DFT results

[r²SCAN+rVV10] α-cristobalite SiO₂(101) with a single-silanol density of 4.9 nm⁻², gain peak (mostly the symmetric C-H stretch of CH2 bonded to C and Zn) in the infrared difference spectrum (after less before, reacting groups only, field normal to the surface, 20 cm-1 line width) of the step Hf-O-H* + ZnEt2 → Hf-O-ZnEt* + C2H6 (earlier: HfCl4 binds at O-H and loses Cl as HCl, then H2O replaces the grafted group's Cl with OH, releasing HCl (three times)), cell area 1.6 nm² (remark: such values missed their lab check in r2SCAN+rVV10; the product may have lower forms): harmonic wavenumber = 3013 cm-1
[PBEsol at r²SCAN's lattice] GaP, vacant P site next to an interstitial H atom, charge +2, C3v symmetry, local vibrational mode: the highest of 2, mainly a stretch of Ga-H: harmonic wavenumber (64-site cell, one k-point) = 1469 cm-1
[r²SCAN+rVV10] (0001) face of beta-Si₃N₄ carrying 6.0 NH₂ sites and 6.0 NH sites per nm², band of the antisymmetric N-H stretch of hydrogen-bonded NH2 bonded to Si (mixed with the antisymmetric N-H stretch of weakly hydrogen-bonded NH2 bonded to Si; one mode per cell) at the reacting site after the step Ru(dmbd)(CO)3 → Ru(dmbd)(CO)2* + CO (dmbd = 2,3-dimethylbutadiene), cell area 1.5 nm² (remark: such values missed their lab check in r2SCAN+rVV10; the product may have lower forms): harmonic wavenumber = 3633 cm-1, harmonic wavenumber with D in place of H = 2681 cm-1
[rev-vdW-DF2] amorphous InGaZnO₄ surface carrying 6.9 × 10¹⁴ OH/cm², band of the Ga-C stretch of CH3 bonded to Ga (one mode per cell) at the reacting site after the step O-GaMe2* + H2O → O-GaMe(OH)* + CH4 (earlier: GaMe3 binds at O-H and loses Me as CH4), cell area 1.2 nm² (remark: such values missed their lab check in r2SCAN+rVV10; one small patch, and a learned potential made the glass; the product may have lower forms): harmonic wavenumber = 574 cm-1